formula	space group	system	functional	remark	enthalpy difference with respect to the R3c structure [meV per atom]
MgPbO₃	Pnma	at 5 GPa	PW91	doubtful: it includes the strain energy of another functional's geometry	117.3
BiScO₃	R3m	at 5 GPa	r2SCAN	-	46.54
BiAlO3	R3m	at 2.5 GPa	PBE	-	8.740